DFT results

compound, system, method, remark, total energy with respect to the polar structure [meV per 8-atom cell]
"2D NbOBr2 (monolayer, NbOI2 prototype)", "at +4% strain along the metal-oxygen chain axis with the other axis held, in a form with no polar shift, on the polar form's lattice", r²SCAN+rVV10, not checked against measurements, 351.44
"2D NbOCl2 (monolayer, NbOI2 prototype)", "in a form with no polar shift, on the polar form's lattice", LDA, not checked against measurements, 3.20